Computed values

Compound; Case; Theory; Remark; Result
HBr on the pristine trigonal α-quartz SiO2 (0001) surface closed by siloxane bridges; 0.70 intact molecules per nm²; r²SCAN+rVV10; -; "shortest adsorbate-surface H(ads)···O(surf) contact (non-bonded) 2.35 angstrom; largest Br-H bond length change upon adsorption 0.004 angstrom"
Rh(acac)3 adsorbed on hydroxylated α-Al2O3(0001), with 15.3 bridging OH per nm²; 0.73 intact molecules per nm²; r²SCAN+rVV10; -; "shortest adsorbate-surface H(ads)···O(surf) contact (non-bonded) 2.20 angstrom; largest Rh-O bond length change upon adsorption 0.029 angstrom"
SiMe3(NHSiMe3) adsorbed on 4H-SiC(0001), with one OH on each top Si atom; 0.56 intact molecules per nm²; r²SCAN+rVV10; an idealized termination; shortest adsorbate-surface H(ads)···O(surf) contact (non-bonded) 2.40 angstrom